Relaxed structures from a DFT study of interstitial H near the interface of GeO2 on Ge(111)

They can include metastable forms and reference structures, such as a clean host or a free molecule. Learned potentials proposed many of the starting structures, and made any amorphous part.

A periodic cell (Ge238H9O128, net moment 1 μB), relaxed in HSE06:
375
Lattice="10.0349 10.4286 0 -14.0489 10.4286 0 0.332 0.7601 27.855" pbc="T T T"
Ge -9.843 10.603 0.848
Ge 2.19 10.638 0.811
Ge -7.859 14.094 0.816
Ge 4.181 14.096 0.794
Ge -7.933 7.2 0.876
Ge 4.106 7.203 0.873
Ge -0.118 0.283 1.001
Ge 2.106 3.6 0.98
Ge -0.011 7.131 0.999
Ge -2.123 10.706 1.001
Ge 0.095 14.03 0.962
Ge -2.016 17.557 0.988
Ge -1.946 3.731 1.136
Ge -3.947 14.153 1.144
Ge -3.867 7.251 1.201
Ge -5.913 10.643 1.185
Ge 6.129 10.65 1.192
Ge -5.869 17.681 1.223
Ge -12.01 9.536 1.49
Ge 0.035 9.541 1.486
Ge -5.935 6.01 1.617
Ge 2.101 6.004 1.612
Ge -7.943 16.444 1.619
Ge 0.095 16.431 1.607
Ge -9.875 12.934 1.655
Ge 2.164 12.948 1.655
Ge 0.074 2.563 1.841
Ge -7.939 9.442 1.825
Ge 4.089 9.457 1.794
Ge -1.927 12.985 1.841
Ge -5.947 12.984 1.862
Ge 6.09 12.992 1.863
Ge -1.932 6.014 1.992
Ge -3.932 16.438 1.992
Ge -3.95 9.509 2.05
Ge 8.093 9.516 2.056
Ge -11.95 9.526 4.045
Ge 0.081 9.527 4.049
Ge -5.929 6.007 4.12
Ge 2.088 6.015 4.104
Ge -9.906 12.959 4.137
Ge 2.132 12.966 4.139
Ge -7.938 16.442 4.117
Ge 0.085 16.441 4.101
Ge 4.103 9.501 4.234
Ge 0.099 2.557 4.27
Ge -7.925 9.489 4.257
Ge -5.945 13.006 4.292
Ge -1.908 12.983 4.271
Ge 6.095 13.01 4.295
Ge -1.918 6.016 4.397
Ge -3.925 9.506 4.435
Ge 8.124 9.512 4.44
Ge -3.919 16.445 4.395
Ge 4.101 4.864 4.942
Ge -9.969 8.335 4.96
Ge 2.066 8.341 4.953
Ge -11.922 11.813 4.985
Ge -7.935 11.815 5.049
Ge 0.118 11.814 4.988
Ge 2.095 15.294 4.952
Ge -3.97 4.892 5.11
Ge 0.131 4.869 5.074
Ge -5.947 8.292 5.075
Ge 6.087 8.307 5.054
Ge -1.87 8.37 5.09
Ge 4.102 11.822 5.051
Ge -3.927 11.859 5.097
Ge 8.115 11.866 5.099
Ge -5.976 15.321 5.096
Ge -1.872 15.297 5.071
Ge -3.86 18.802 5.077
Ge 4.096 4.869 7.405
Ge -9.951 8.341 7.443
Ge 2.077 8.347 7.431
Ge 2.09 15.295 7.42
Ge 0.12 4.862 7.516
Ge -5.946 8.318 7.521
Ge 6.094 8.334 7.497
Ge -1.903 8.365 7.545
Ge -11.928 11.823 7.458
Ge -7.929 11.835 7.488
Ge 0.104 11.823 7.462
Ge 4.109 11.839 7.495
Ge -3.93 11.861 7.524
Ge 8.116 11.866 7.526
Ge -5.97 15.328 7.539
Ge -1.885 15.294 7.51
Ge -3.876 18.805 7.523
Ge -3.963 4.894 7.556
Ge 0.095 0.278 8.303
Ge 2.137 3.71 8.311
Ge -1.926 3.756 8.322
Ge -7.958 7.16 8.295
Ge 0.101 7.18 8.297
Ge 4.078 7.171 8.26
Ge -9.923 10.667 8.265
Ge -5.924 10.658 8.289
Ge -1.92 10.701 8.309
Ge 2.11 10.671 8.263
Ge 6.12 10.667 8.286
Ge 0.123 14.139 8.315
Ge -7.985 14.152 8.31
Ge -3.934 14.186 8.298
Ge 4.059 14.154 8.333
Ge -1.888 17.606 8.313
Ge -5.915 17.663 8.306
Ge -3.934 7.209 8.376
Ge 0.093 7.176 10.728
Ge 4.096 7.167 10.713
Ge -9.899 10.693 10.709
Ge -5.915 10.668 10.735
Ge 2.127 10.684 10.705
Ge 6.134 10.678 10.734
Ge -3.955 14.198 10.736
Ge 2.151 3.731 10.781
Ge -1.943 3.765 10.766
Ge -7.94 7.152 10.76
Ge -1.931 10.721 10.758
Ge 10.125 10.73 10.751
Ge -8.007 14.159 10.764
Ge 0.124 14.156 10.785
Ge 4.037 14.152 10.794
Ge -1.887 17.604 10.751
Ge -5.914 17.678 10.76
Ge -3.957 7.206 10.852
Ge -11.923 9.534 11.394
Ge 0.104 9.524 11.398
Ge 0.099 2.646 11.533
Ge -7.914 9.479 11.501
Ge 4.128 9.487 11.471
Ge -5.979 13.009 11.472
Ge 6.066 13.004 11.517
Ge -1.932 13.07 11.531
Ge -7.923 16.491 11.544
Ge -1.917 6.075 11.614
Ge 2.098 6.056 11.607
Ge -3.917 9.545 11.639
Ge 8.14 9.561 11.629
Ge -3.918 16.511 11.575
Ge -5.974 6.013 11.709
Ge 2.078 12.946 11.691
Ge -9.949 12.954 11.719
Ge 0.105 16.469 11.661
Ge -11.919 9.523 13.781
Ge 0.108 9.49 13.786
Ge -7.869 9.462 13.932
Ge 4.165 9.469 13.896
Ge -5.989 13.032 13.891
Ge 6.049 13.025 13.947
Ge 0.109 2.693 13.973
Ge -1.927 13.124 13.97
Ge -7.918 16.441 13.995
Ge -3.949 16.505 14.024
Ge -1.932 6.056 14.07
Ge 2.129 6.061 14.077
Ge -3.905 9.561 14.123
Ge 8.155 9.586 14.121
Ge -5.995 5.945 14.223
Ge 2.049 12.873 14.204
Ge 0.078 16.505 14.152
Ge -9.96 12.923 14.255
Ge -1.828 8.406 14.746
Ge -9.937 8.484 14.737
Ge 2.114 8.452 14.701
Ge -0.086 11.725 14.715
Ge -3.96 11.977 14.652
Ge 8.109 11.999 14.674
Ge -3.819 18.846 14.726
Ge -3.907 4.852 14.847
Ge 4.134 4.87 14.827
Ge 6.153 8.335 14.789
Ge -12.095 11.743 14.756
Ge -7.855 11.718 14.797
Ge 4.149 11.709 14.795
Ge -5.919 15.298 14.762
Ge 0.097 4.987 14.915
Ge -5.891 8.316 14.868
Ge -1.967 15.424 14.919
Ge 1.957 15.166 15.057
O -4.162 12.536 16.334
H -5.825 15.246 16.279
O -1.983 2.157 16.361
H -3.737 4.756 16.356
O 1.993 8.888 16.446
O -7.517 11.071 16.442
O -12.678 11.43 16.422
O -0.711 11.482 16.377
O -1.367 8.588 16.477
O -10.09 8.955 16.468
O 4.337 11.086 16.468
O -3.348 18.971 16.461
O 6.239 8.372 16.586
O -5.702 8.343 16.651
O 1.694 14.736 16.776
O 3.466 4.386 17.251
O -8.132 7.159 17.282
Ge -1.286 10.114 17.307
Ge -3.265 20.486 17.315
H 3.663 5.337 17.372
Ge 0.13 5.396 17.368
O 3.886 7.025 17.416
Ge -1.838 15.826 17.366
O -7.784 16.143 17.636
O -5.786 5.696 17.73
O -7.458 13.466 17.677
O 4.668 13.462 17.716
Ge -6.477 7.294 17.806
Ge 5.583 7.307 17.779
Ge -9.641 7.902 17.781
Ge 2.379 7.879 17.801
O -2.93 10.414 17.828
O 9.127 10.356 17.786
O -1.474 5.811 17.935
Ge -3.931 11.836 17.895
Ge 8.132 11.775 17.887
O -0.837 17.141 17.942
O 1.184 6.661 17.995
Ge -7.125 11.783 17.972
Ge 4.906 11.758 17.959
O -0.933 14.443 18.005
O -3.406 16.138 18.081
O 0.812 4.011 18.227
Ge 0.788 14.316 18.197
O 6.53 11.287 18.329
O -5.51 11.453 18.517
Ge 2.494 3.844 18.604
O -0.159 10.014 18.631
O 1.111 12.645 18.579
O -12.272 9.92 18.715
Ge -7.313 14.849 18.702
O -11.184 12.595 18.787
O -3.14 13.065 18.829
Ge 4.797 14.835 18.764
O -1.246 2.514 18.978
O -3.576 4.554 19.218
O -3.537 7.384 19.172
O -8.164 11.238 19.233
O -5.657 14.966 19.186
O -5.506 17.792 19.208
Ge -2.54 5.951 19.296
O -9.376 8.619 19.324
O 2.67 8.651 19.307
O 4.005 11.225 19.323
O -6.294 7.911 19.42
O 5.781 7.89 19.397
Ge -4.567 16.314 19.354
O 1.335 15.317 19.533
Ge 0.358 11.409 19.562
Ge -11.821 11.274 19.729
O 2.988 4.796 19.985
Ge -8.992 10.071 20.188
Ge 3.072 10.08 20.203
O -8.233 14.659 20.154
Ge -4.749 8.026 20.252
Ge 7.309 8.013 20.261
O 3.957 14.576 20.262
O -4.464 9.72 20.435
Ge -2.399 12.963 20.398
Ge -0.503 2.439 20.544
O 7.541 9.718 20.454
O -1.022 11.916 20.473
O 0.833 1.325 20.642
O -10.492 10.778 20.724
O 1.59 10.865 20.654
O -1.827 6.055 20.856
O -1.832 14.511 20.918
Ge 2.382 14.981 20.878
Ge -9.697 14.976 21.025
O -3.981 16.338 20.975
O 0.107 3.972 21.059
O -3.678 12.369 21.42
O 3.956 9.641 21.618
O -8.042 9.698 21.583
O 8.236 12.337 21.577
O -4.84 7.062 21.718
O -1.406 17.129 21.729
O -6.845 17.498 21.738
O 0.703 6.608 21.808
Ge -4.207 10.758 21.799
Ge -2.568 15.805 21.84
Ge -0.569 5.382 21.85
Ge 7.752 10.696 21.871
O 1.804 13.659 21.85
O 2.539 16.392 21.878
O 4.56 5.985 21.965
O -9.965 13.594 22.046
O 0.281 9.429 22.632
O 9.132 9.939 22.628
O -2.852 10.001 22.603
O -5.669 10.851 22.725
O -1.818 19.889 22.658
Ge -6.154 6.612 22.784
Ge 5.919 6.63 22.84
O 6.287 10.726 22.794
Ge 0.926 7.843 22.996
Ge -1.138 18.309 22.961
H -1.09 5.066 23.23
Ge 3.953 9.048 23.249
Ge -8.111 9.056 23.195
H -2.93 15.398 23.246
O -9.491 8.001 23.335
O 2.593 7.972 23.434
O 0.031 12.179 23.409
O -11.961 12.199 23.463
Ge 1.312 13.354 23.482
O -6.74 8.049 23.568
O 5.338 8.062 23.631
H -5.472 11.064 23.647
Ge -10.66 13.345 23.608
H 6.476 10.953 23.713
O -5.653 5.419 23.995
Ge -11.998 10.55 24.013
Ge 0.053 10.532 23.969
O -7.617 15.86 24.039
O 2.747 4.408 24.246
O 0.699 14.818 24.21
Ge -2.874 9.754 24.305
O -2.08 17.814 24.349
Ge -4.889 20.173 24.336
O -0.064 7.4 24.37
O -8.045 10.299 24.425
O -3.297 8.095 24.529
O 4.012 10.302 24.469
O 2.615 12.778 24.505
O -5.275 18.507 24.568
O -9.441 12.775 24.726
O -1.334 10.191 24.938
O -4.057 10.832 24.996
O 7.966 10.817 25.017
O -3.365 20.669 24.968
O -10.737 10.258 25.182
O 1.305 10.308 25.164
Ge 2.782 11.214 25.295
Ge -9.248 11.146 25.352
Ge -5.867 5.452 25.743
O -2.082 3.073 25.752
O -4.079 13.496 25.762
Ge 0.909 15.446 25.816
Ge -7.86 15.891 25.781
Ge 2.931 5.046 25.852
O -0.142 5.076 25.947
O -2.82 5.746 25.877
Ge 0.418 6.724 25.878
O -2.144 15.504 25.94
O -4.83 16.159 25.912
Ge -1.579 17.15 25.857
O 2.141 6.585 26.025
Ge -3.559 7.304 26.039
O 0.145 17.003 25.973
Ge -5.546 17.725 26.078
O 2.516 15.912 26.224
O 4.533 5.534 26.25
O -5.257 6.997 26.286
O -7.244 17.429 26.337
Ge -3.925 11.875 26.383
Ge 8.108 11.885 26.384
Ge -1.71 4.575 26.573
Ge -3.701 14.995 26.585
O -7.23 14.675 26.886
O 4.822 14.687 26.864
O -8.866 11.243 27.029
O 3.121 11.439 26.972
O 2.399 3.941 27.083
O -0.163 7.748 27.137
O 0.374 14.363 27.067
O -2.148 18.178 27.12
O -0.386 1.319 27.191
H -7.617 8.114 27.214
H 4.416 8.113 27.211
O -2.382 11.727 27.184
O -3.116 8.352 27.339
O -5.342 11.417 27.277
O 6.691 11.435 27.283
O -5.095 18.784 27.366

A periodic cell (Ge238H9O128, charge -1), relaxed in HSE06:
375
Lattice="10.0349 10.4286 0 -14.0489 10.4286 0 0.332 0.7601 27.855" pbc="T T T"
Ge 2.185 10.641 0.811
Ge -7.855 14.102 0.818
Ge 4.182 14.097 0.79
Ge -7.931 7.201 0.882
Ge 4.107 7.209 0.875
Ge -9.842 10.575 0.877
Ge -0.12 0.286 1.007
Ge 2.111 3.605 0.985
Ge -0.008 7.133 0.996
Ge -2.128 10.707 0.996
Ge 0.096 14.03 0.955
Ge -2.016 17.556 0.989
Ge -1.944 3.733 1.134
Ge -3.949 14.153 1.145
Ge -3.867 7.252 1.201
Ge -5.918 10.644 1.184
Ge 6.126 10.656 1.197
Ge -5.866 17.686 1.227
Ge -12.016 9.532 1.504
Ge 0.032 9.543 1.484
Ge -5.934 6.008 1.621
Ge 2.104 6.008 1.618
Ge -9.869 12.927 1.642
Ge -7.942 16.45 1.624
Ge 0.095 16.43 1.605
Ge 2.164 12.951 1.654
Ge 0.077 2.567 1.843
Ge 4.086 9.463 1.795
Ge -1.927 12.987 1.837
Ge -7.931 9.435 1.851
Ge -5.948 12.984 1.865
Ge 6.09 12.998 1.865
Ge -1.931 6.016 1.99
Ge -3.954 9.511 2.046
Ge -3.931 16.438 1.995
Ge 8.09 9.52 2.06
Ge 0.078 9.529 4.046
Ge -5.927 6.006 4.124
Ge 2.09 6.018 4.107
Ge -11.952 9.526 4.05
Ge -9.904 12.956 4.128
Ge 2.132 12.969 4.138
Ge -7.939 16.445 4.12
Ge 0.084 16.44 4.098
Ge 4.101 9.505 4.233
Ge 0.1 2.559 4.271
Ge -7.92 9.485 4.275
Ge -5.945 13.007 4.294
Ge -1.909 12.984 4.268
Ge 6.096 13.014 4.297
Ge -1.917 6.018 4.396
Ge -3.928 9.507 4.431
Ge 8.124 9.515 4.442
Ge -3.918 16.446 4.397
Ge 4.102 4.861 4.94
Ge -9.969 8.332 4.962
Ge 2.064 8.346 4.952
Ge -11.92 11.814 4.984
Ge 0.117 11.816 4.986
Ge 2.094 15.295 4.953
Ge -3.967 4.894 5.114
Ge 0.131 4.871 5.075
Ge -5.942 8.289 5.085
Ge 6.086 8.311 5.053
Ge -1.873 8.374 5.086
Ge -7.936 11.816 5.051
Ge 4.101 11.825 5.051
Ge -3.928 11.86 5.096
Ge 8.117 11.869 5.101
Ge -5.976 15.322 5.097
Ge -1.872 15.297 5.071
Ge -3.86 18.804 5.079
Ge 4.094 4.869 7.404
Ge -9.952 8.341 7.441
Ge 2.074 8.35 7.428
Ge 2.089 15.296 7.421
Ge 0.121 4.864 7.516
Ge -5.945 8.317 7.528
Ge 6.093 8.335 7.494
Ge -1.906 8.367 7.539
Ge -11.927 11.827 7.456
Ge -7.932 11.838 7.488
Ge 0.102 11.825 7.46
Ge 4.108 11.84 7.495
Ge -3.932 11.861 7.522
Ge 8.118 11.869 7.526
Ge -5.974 15.33 7.539
Ge -1.888 15.294 7.511
Ge -3.876 18.809 7.521
Ge -3.961 4.895 7.561
Ge 0.097 0.282 8.304
Ge 2.135 3.71 8.315
Ge -1.922 3.757 8.327
Ge -7.96 7.161 8.298
Ge 0.096 7.185 8.293
Ge 4.075 7.174 8.254
Ge -9.925 10.666 8.262
Ge -5.927 10.659 8.288
Ge -1.923 10.702 8.308
Ge 2.107 10.672 8.261
Ge 6.121 10.669 8.283
Ge 0.121 14.14 8.316
Ge -7.988 14.152 8.314
Ge -3.938 14.187 8.296
Ge 4.057 14.155 8.333
Ge -1.888 17.607 8.31
Ge -5.913 17.668 8.299
Ge -3.932 7.21 8.381
Ge 0.096 7.177 10.72
Ge 4.091 7.162 10.703
Ge -9.902 10.708 10.704
Ge -5.922 10.672 10.734
Ge 2.124 10.683 10.703
Ge 6.133 10.676 10.729
Ge -3.963 14.198 10.734
Ge -1.89 17.608 10.747
Ge -5.919 17.68 10.746
Ge 2.155 3.738 10.784
Ge -1.936 3.765 10.773
Ge -7.942 7.156 10.763
Ge -1.932 10.723 10.758
Ge 10.125 10.737 10.753
Ge -8.019 14.166 10.765
Ge 0.122 14.156 10.787
Ge 4.035 14.153 10.794
Ge -3.954 7.205 10.857
Ge -11.921 9.538 11.387
Ge 0.101 9.523 11.397
Ge -7.922 9.485 11.498
Ge 4.126 9.485 11.461
Ge -5.991 13.012 11.472
Ge 6.066 13.005 11.506
Ge -1.939 13.073 11.529
Ge -7.921 16.502 11.537
Ge 0.108 2.649 11.551
Ge -1.911 6.078 11.616
Ge 2.092 6.063 11.612
Ge -3.921 9.548 11.633
Ge 8.142 9.56 11.623
Ge -3.922 16.513 11.562
Ge -5.976 6.015 11.707
Ge 2.076 12.945 11.691
Ge -9.954 12.957 11.738
Ge 0.101 16.47 11.657
Ge -11.925 9.536 13.774
Ge 0.121 9.482 13.787
Ge -7.877 9.482 13.931
Ge 4.165 9.457 13.884
Ge -6.012 13.035 13.892
Ge 6.05 13.023 13.934
Ge 0.122 2.694 13.999
Ge -1.935 13.123 13.968
Ge -8.006 16.395 13.97
Ge -3.968 16.501 14.008
Ge 2.226 6.008 14.071
Ge -1.916 6.052 14.074
Ge -3.905 9.565 14.116
Ge 8.145 9.581 14.116
Ge 0.071 16.505 14.148
Ge -5.993 5.949 14.222
Ge 2.051 12.867 14.208
Ge -9.97 13.037 14.27
Ge -3.978 11.982 14.639
Ge -1.828 8.407 14.735
Ge 2.123 8.408 14.678
Ge -9.945 8.487 14.718
Ge -0.091 11.721 14.706
Ge 8.11 11.997 14.661
Ge -5.96 15.32 14.722
Ge -3.823 18.842 14.704
Ge -3.901 4.852 14.834
Ge 6.152 8.297 14.753
Ge -7.907 11.744 14.79
Ge 4.157 11.697 14.784
Ge -12.062 11.751 14.768
Ge 0.14 5.014 14.898
Ge -5.899 8.326 14.854
Ge -1.982 15.428 14.908
Ge 1.953 15.165 15.048
Ge 4.162 4.917 15.176
H -5.841 15.255 16.239
H -3.735 4.75 16.343
O -4.167 12.531 16.327
O -2.045 2.145 16.351
O 2.028 8.885 16.422
O -7.556 11.085 16.437
O -12.667 11.386 16.423
O -0.721 11.482 16.369
O -3.35 18.938 16.442
O -1.381 8.59 16.472
O -10.107 8.946 16.454
O 4.366 11.087 16.462
O -5.706 8.357 16.64
O 6.204 8.393 16.557
O 1.681 14.743 16.77
O -8.132 7.16 17.269
Ge -1.297 10.117 17.299
Ge -3.289 20.453 17.3
Ge 0.175 5.421 17.365
Ge -1.854 15.823 17.361
O 3.889 7.022 17.499
O -7.698 16.2 17.64
H 3.76 5.311 17.683
O -5.781 5.708 17.71
O 9.081 10.316 17.707
O -7.443 13.481 17.67
O 4.647 13.473 17.698
O 3.774 4.341 17.784
Ge -6.477 7.304 17.79
Ge 5.595 7.329 17.771
Ge -9.647 7.895 17.763
Ge 2.388 7.906 17.802
O -2.936 10.417 17.837
O -1.442 5.793 17.947
Ge -3.953 11.829 17.888
Ge 8.124 11.755 17.867
O -0.83 17.124 17.94
O 1.174 6.711 18.027
Ge -7.15 11.793 17.963
Ge 4.907 11.773 17.955
O -0.95 14.437 18.001
O -3.41 16.126 18.105
O 0.891 4.055 18.22
Ge 0.773 14.319 18.187
O 6.525 11.33 18.384
O -5.534 11.433 18.5
O -0.164 10.015 18.621
O 1.097 12.648 18.572
Ge 4.799 14.845 18.741
Ge -7.343 14.865 18.695
Ge 2.494 3.795 18.815
O -12.368 9.86 18.752
O -11.304 12.513 18.815
O -3.176 13.065 18.829
O -1.157 2.46 18.935
O -3.569 4.547 19.187
O -3.531 7.375 19.162
O -8.194 11.268 19.236
O -5.69 14.969 19.219
O -5.476 17.807 19.234
Ge -2.529 5.942 19.285
O -9.376 8.626 19.299
O 2.648 8.693 19.308
O 3.984 11.261 19.315
O -6.291 7.907 19.41
O 5.798 7.92 19.39
Ge -4.582 16.301 19.369
O 1.324 15.314 19.528
Ge 0.344 11.412 19.553
Ge -11.896 11.198 19.775
O -8.267 14.695 20.145
Ge -4.744 8.02 20.237
Ge -9.011 10.076 20.173
Ge 3.061 10.115 20.203
O 3.964 14.602 20.247
Ge 7.318 8.02 20.262
O 2.829 4.532 20.371
O -4.458 9.715 20.423
Ge -2.417 12.96 20.387
Ge -0.527 2.406 20.547
O 7.538 9.727 20.456
O -1.045 11.907 20.457
O 0.789 1.272 20.73
O -10.525 10.73 20.736
O 1.574 10.89 20.659
O -1.858 6.042 20.867
O -1.836 14.5 20.917
Ge 2.384 14.987 20.862
O 0.059 3.956 21.036
O -3.996 16.309 20.993
Ge -9.664 14.924 21.134
O -3.689 12.366 21.422
O 8.168 12.35 21.544
O -8.049 9.694 21.562
O 3.95 9.68 21.618
O -4.841 7.067 21.712
O -1.416 17.119 21.727
Ge -0.586 5.369 21.843
O 0.679 6.604 21.796
Ge -4.213 10.752 21.789
O 1.82 13.663 21.844
Ge -2.574 15.789 21.843
O -6.84 17.524 21.751
Ge 7.718 10.705 21.873
O 2.535 16.394 21.869
O 4.567 6.002 21.973
O -9.642 13.581 22.245
O 0.262 9.428 22.62
O -2.859 10 22.598
O 9.11 9.972 22.63
O -5.677 10.831 22.714
O -1.859 19.871 22.657
Ge -6.157 6.614 22.772
Ge 5.921 6.65 22.846
O 6.264 10.729 22.814
Ge 0.913 7.842 22.978
Ge -1.153 18.301 22.957
H -1.085 5.05 23.231
Ge -8.119 9.055 23.173
Ge 3.943 9.062 23.239
O -9.504 8.007 23.318
H -2.915 15.38 23.254
O 2.583 7.98 23.402
O -11.843 12.195 23.422
O 0.032 12.182 23.391
Ge 1.313 13.358 23.469
O -6.752 8.046 23.557
O 5.328 8.08 23.634
H -5.486 11.058 23.633
H 6.469 10.926 23.737
Ge -10.549 13.328 23.69
O -5.652 5.424 23.986
Ge 0.045 10.535 23.953
Ge -11.976 10.559 23.994
O -7.612 15.885 24.05
O 0.695 14.819 24.201
O 2.804 4.394 24.264
Ge -2.881 9.761 24.301
Ge -4.878 20.207 24.334
O -0.064 7.405 24.363
O -8.053 10.3 24.402
O -2.084 17.803 24.35
O -3.294 8.1 24.528
O 3.999 10.301 24.474
O 2.609 12.782 24.502
O -5.217 18.532 24.575
O -1.342 10.208 24.928
O -9.449 12.752 24.919
O -3.366 20.765 24.941
O -4.067 10.837 24.993
O 7.954 10.812 25.035
O -10.737 10.209 25.172
O 1.294 10.311 25.151
Ge 2.77 11.218 25.292
Ge -9.244 11.079 25.401
O -2.074 3.078 25.747
Ge -5.865 5.455 25.735
O -4.086 13.503 25.761
Ge 0.91 15.445 25.808
Ge -7.846 15.92 25.791
O -0.136 5.08 25.942
Ge 2.953 5.06 25.861
O -2.815 5.75 25.873
Ge 0.426 6.728 25.868
O -4.817 16.175 25.91
Ge -1.577 17.147 25.858
O 2.152 6.596 26
Ge -3.556 7.306 26.036
O -2.139 15.5 25.953
O 0.148 17.002 25.967
Ge -5.52 17.746 26.077
O 2.517 15.916 26.211
O 4.55 5.56 26.279
O -5.255 7 26.278
O -7.222 17.462 26.329
Ge -3.935 11.88 26.38
Ge 8.103 11.893 26.391
Ge -1.703 4.581 26.571
Ge -3.703 14.999 26.588
O -7.21 14.701 26.888
O 4.823 14.691 26.857
O 3.107 11.444 26.968
O 2.398 3.963 27.086
O -0.153 7.75 27.131
O -8.853 11.07 27.077
O 0.382 14.361 27.059
O -2.143 18.182 27.117
O -0.392 1.324 27.198
H -7.608 8.119 27.221
H 4.416 8.121 27.212
O -2.393 11.729 27.181
O -3.114 8.353 27.337
O -5.354 11.423 27.273
O 6.681 11.457 27.288
O -5.078 18.796 27.375
